Computed values

Within rev-vdW-DF2, the reaction AlH3(N(CH3)3)* → AlH2(N(CH3)3)* + H* on Al/Sc-terminated Al3Sc(111) precovered with 2.5 Me-amd per nm² (2.03 nm² cell, Me-amd: N,N'-dimethylacetamidinate) (remark: this method missed its lab check on clean surfaces' barriers; the layer rearranges into a higher form than its reference, and a lower one may exist; it may split as it lands) is found to have an activation barrier from the adsorbed reactant of 0.09 eV.